Task: estimate the rev-vdW-DF2 result for N2 adsorbed on Rh(111) precovered with 6.0 N per nm² (1.01 nm² cell) (remark: the layer has a lower arrangement that the search missed).
Answer: nearest surface Rh distance from adsorbate N 1.96 Å and N–N bond length in the adsorbate 1.11 Å